| Compound | Case | Functional | Remark | Result |
|---|---|---|---|---|
| orthorhombic (Pca2_1) Hf0.5Zr0.5O2(001) ferroelectric capacitor with W(110) electrodes at zero bias | t = 8 cation layers, ordered alloy, εxx = εyy = +1%, bcc W strained to film, monodomain, abrupt interfaces, P = 0 for cubic fluorite | r²SCAN+rVV10 | not checked against measurements | out-of-plane electric field in the film (negative if it opposes the polarization) 1.7 MV/cm |
| SrRuO3/t-BaTiO3 (P4mm)/SrRuO3 (001) junction with RuO2-terminated electrodes at zero bias (short circuit) | 17 cation planes thick, ending in BaO, cubic perovskite SrRuO3 strained to fit the film, abrupt single-domain model, with La in place of all the outermost cations at its top interface, polarized away from the top interface | RPBE on r²SCAN+rVV10 geometries | not checked against measurements; sensitive to spin; a band edge is near the Fermi level in r2SCAN+rVV10, so carriers may spill into the film | out-of-plane electric field in the film (negative if it opposes the polarization) -0.8 MV/cm |
| shorted PbZr0.5Ti0.5O3-based FeCAP (P4mm phase, (001) orientation) with Al(001) electrodes | 17 cation planes thick, ending in PbO, ordered alloy, fcc Al strained to fit the film, abrupt single-domain model | TASK on r²SCAN+rVV10 geometries | not checked against measurements; an electrode reconstructed | out-of-plane electric field in the film (negative if it opposes the polarization) -2.6 MV/cm |
| SrRuO3/t-PbTiO3 (P4mm)/SrRuO3 (001) junction with RuO2-terminated electrodes at zero bias (short circuit) | 17 cation planes thick, ending in PbO, cubic perovskite SrRuO3 strained to fit the film, abrupt single-domain model, with Sr in place of all the outermost cations at its top interface, polarized away from the top interface | r²SCAN+rVV10 | not checked against measurements; sensitive to spin; a band edge is near the Fermi level in r2SCAN+rVV10, so carriers may spill into the film | out-of-plane electric field in the film (negative if it opposes the polarization) -4.6 MV/cm |
| Pt(111)/w-Al0.67Sc0.33N(0001)/Pt(111) capacitor in short circuit | film: 16 cation layers, single domain, alloy ordering: zigzag minority-cation chains, electrodes: FCC Pt strained to film, interfaces: abrupt | PBEsol on r²SCAN+rVV10 geometries | not checked against measurements | out-of-plane electric field in the film (negative if it opposes the polarization) 0.8 MV/cm |
| shorted BaTiO3-based FeCAP (P4mm phase, (001) orientation) with V(001) electrodes | 16 cation planes thick, ending in TiO2 below and BaO above, bcc V strained to fit the film, abrupt single-domain model, polarized away from the top interface | PBEsol on r²SCAN+rVV10 geometries | not checked against measurements; the electrode is strained by up to 5.9%; carriers spilled into the film in r2SCAN+rVV10, so barriers and fields reflect a pinned band edge, not the interface | out-of-plane electric field in the film (negative if it opposes the polarization) 1.2 MV/cm |
| (001)-oriented ferroelectric KNbO3 film (P4mm) sandwiched between short-circuited TiN(001) electrodes | 17 cation planes thick, ending in NbO2, rock-salt TiN strained to fit the film, abrupt single-domain model | PBEsol on r²SCAN+rVV10 geometries | not checked against measurements; the electrode is strained by up to 6.0%; sensitive to the k-mesh; carriers spilled into the film in r2SCAN+rVV10, so barriers and fields reflect a pinned band edge, not the interface | out-of-plane electric field in the film (negative if it opposes the polarization) -0.1 MV/cm |
| metal–ferroelectric–metal stack (P4mm KNbO3 (001) film, NiAl (001) electrodes with Ni termination, short-circuited) | film: 17 cation layers, termination: NbO2, electrodes: NiAl (CsCl prototype) strained to the film, model: abrupt single-domain | PBEsol on r²SCAN+rVV10 geometries | not checked against measurements; sensitive to the k-mesh; carriers spilled into the film in r2SCAN+rVV10, so barriers and fields reflect a pinned band edge, not the interface | out-of-plane electric field in the film (negative if it opposes the polarization) -1.1 MV/cm |
| orthorhombic (Pca2_1) Hf0.5Zr0.5O2(111) ferroelectric capacitor with Ru(0001) electrodes at zero bias | 6 cation planes thick, ordered alloy, hcp Ru strained to fit the film, abrupt single-domain model, polarization counted from cubic fluorite, with 1 O removed for each outermost cation at its top interface, polarized toward the top interface | LDA on r²SCAN+rVV10 geometries | not checked against measurements | out-of-plane electric field in the film (negative if it opposes the polarization) -1.6 MV/cm |
| orthorhombic (Pca2_1) Hf0.5Zr0.5O2(001) ferroelectric capacitor with Mo(110) electrodes at zero bias | 8 cation planes thick, ordered alloy, bcc Mo strained to fit the film, abrupt single-domain model, polarization counted from cubic fluorite, with 1/2 O removed and 1/2 N added for each outermost cation at its top interface, polarized toward the top interface | LDA on r²SCAN+rVV10 geometries | not checked against measurements | out-of-plane electric field in the film (negative if it opposes the polarization) -1.4 MV/cm |
| shorted PbTiO3-based FeCAP (P4mm phase, (001) orientation) with Pd(001) electrodes | 17 cation planes thick, ending in TiO2, fcc Pd strained to fit the film, abrupt single-domain model | TASK on r²SCAN+rVV10 geometries | not checked against measurements; carriers spilled into the film in r2SCAN+rVV10, so barriers and fields reflect a pinned band edge, not the interface | out-of-plane electric field in the film (negative if it opposes the polarization) -3.8 MV/cm |
| Ir(111)/w-Al0.67Sc0.33N(0001)/Ir(111) capacitor in short circuit | film: 8 cation layers, single domain, alloy ordering: zigzag minority-cation chains, electrodes: FCC Ir strained to film, interfaces: abrupt | PBEsol on r²SCAN+rVV10 geometries | not checked against measurements | out-of-plane electric field in the film (negative if it opposes the polarization) 2.4 MV/cm |
| short-circuited CoSi2(111)/wz-Al0.67Sc0.33N(0001)/CoSi2(111) heterostructure with each electrode terminated by its Si plane | 8 cation planes thick, ordered alloy with zigzag chains of the rarer cation, fluorite-type CoSi2 strained to fit the film, abrupt single-domain model | r²SCAN+rVV10 | not checked against measurements; an electrode reconstructed | out-of-plane electric field in the film (negative if it opposes the polarization) 1.0 MV/cm |
| a shorted capacitor of wurtzite Al0.67Sc0.33N (0001) between C-ended TaC(111) electrodes | 8 cation planes thick, ordered alloy with zigzag chains of the rarer cation, rock-salt TaC strained to fit the film, abrupt single-domain model | r²SCAN+rVV10 | not checked against measurements | out-of-plane electric field in the film (negative if it opposes the polarization) 2.4 MV/cm |
| metal–ferroelectric–metal stack (P4mm BaTiO3 (001) film, IrAl (001) electrodes with Ir termination, short-circuited) | film: 17 cation layers, termination: TiO2, electrodes: IrAl (CsCl prototype) strained to the film, model: abrupt single-domain | RPBE on r²SCAN+rVV10 geometries | not checked against measurements; the electrode is strained by up to 6.2%; carriers spilled into the film in r2SCAN+rVV10, so barriers and fields reflect a pinned band edge, not the interface | out-of-plane electric field in the film (negative if it opposes the polarization) -1.4 MV/cm |
| shorted PbTiO3-based FeCAP (P4mm phase, (001) orientation) with Al(001) electrodes | 17 cation planes thick, ending in PbO, fcc Al strained to fit the film, abrupt single-domain model | LDA on r²SCAN+rVV10 geometries | not checked against measurements; sensitive to the k-mesh; a band edge is near the Fermi level in r2SCAN+rVV10, so carriers may spill into the film | out-of-plane electric field in the film (negative if it opposes the polarization) -1.0 MV/cm |
| a shorted capacitor of tetragonal (P4mm) BaTiO3 (001) between Rh-ended RhAl(001) electrodes | 16 cation planes thick, ending in TiO2 below and BaO above, CsCl-type RhAl strained to fit the film, abrupt single-domain model, polarized toward the top interface, reached by spontaneous reversal from the opposite polarity | TASK on r²SCAN+rVV10 geometries | not checked against measurements; the electrode is strained by up to 5.7% | out-of-plane electric field in the film (negative if it opposes the polarization) 0.2 MV/cm |
| short-circuited HfN(111)/wz-Al0.67Sc0.33N(0001)/HfN(111) heterostructure with each electrode terminated by its Hf plane | tFE = 8 cation layers, ordered alloy (minority-cation zigzag chains), B1-HfN strained to match the FE, single domain, abrupt electrode/FE interfaces | PBEsol in Quantum ESPRESSO on r²SCAN+rVV10 geometries | not checked against measurements; a band edge is near the Fermi level in r2SCAN+rVV10, so carriers may spill into the film | out-of-plane electric field in the film (negative if it opposes the polarization) -2.3 MV/cm |
| shorted KNbO3-based FeCAP (P4mm phase, (001) orientation) with Rh(001) electrodes | 17 cation planes thick, ending in KO, fcc Rh strained to fit the film, abrupt single-domain model | PBEsol on r²SCAN+rVV10 geometries | not checked against measurements; a band edge is near the Fermi level in r2SCAN+rVV10, so carriers may spill into the film | out-of-plane electric field in the film (negative if it opposes the polarization) -1.8 MV/cm |
| a shorted capacitor of tetragonal (P42/nmc) HfO2 (100) between Mo(110) electrodes | 8 cation planes thick, clamped to the polar phase's lattice, pseudocubic indices, fourfold axis in the plane along the polar phase's long axis, bcc Mo strained to fit the film, abrupt single-domain model | RPBE on r²SCAN+rVV10 geometries | not checked against measurements | out-of-plane electric field in the film (magnitude) 0.1 MV/cm |
| short-circuited HfN(111)/wz-GaN(0001)/HfN(111) heterostructure with each electrode terminated by its Hf plane | 8 cation planes across the film, misfit taken up by straining the rock-salt HfN, single-domain configuration | LDA on r²SCAN+rVV10 geometries | not checked against measurements; an interface reacted; a band edge is near the Fermi level in r2SCAN+rVV10, so carriers may spill into the film | out-of-plane electric field in the film (negative if it opposes the polarization) -6.3 MV/cm |
| a shorted capacitor of tetragonal (P4mm) PbTiO3 (001) between Ru-ended RuAl(001) electrodes | 17 cation planes thick, ending in PbO, CsCl-type RuAl strained to fit the film, abrupt single-domain model | TASK on r²SCAN+rVV10 geometries | not checked against measurements; the electrode is strained by up to 8.0% | out-of-plane electric field in the film (negative if it opposes the polarization) 0.5 MV/cm |
| IrO2/o-HfO2/IrO2 stack in short circuit ((001)-oriented Pca2_1 film, O-terminated (100) electrodes) | 8 cation planes thick, rutile IrO2 strained to fit the film, abrupt single-domain model, polarization counted from cubic fluorite | LDA on r²SCAN+rVV10 geometries | not checked against measurements; the electrode is strained by up to 5.1%; the film became distorted at an interface | out-of-plane electric field in the film (negative if it opposes the polarization) -10.0 MV/cm |
| short-circuited ZrN(111)/wz-Al0.67Sc0.33N(0001)/ZrN(111) heterostructure with each electrode terminated by its Zr plane | tFE = 8 cation layers, ordered alloy (minority-cation zigzag chains), B1-ZrN strained to match the FE, single domain, abrupt electrode/FE interfaces | PBEsol in Quantum ESPRESSO on r²SCAN+rVV10 geometries | not checked against measurements; a band edge may be pinned at the Fermi level | out-of-plane electric field in the film (negative if it opposes the polarization) -2.3 MV/cm |
| (001)-oriented ferroelectric PbTiO3 film (P4mm) sandwiched between short-circuited TiN(001) electrodes | 17 cation planes thick, ending in PbO, rock-salt TiN strained to fit the film, abrupt single-domain model | r²SCAN+rVV10 | not checked against measurements; the electrode is strained by up to 8.1%; carriers spilled into the film in r2SCAN+rVV10, so barriers and fields reflect a pinned band edge, not the interface | out-of-plane electric field in the film (negative if it opposes the polarization) 0.2 MV/cm |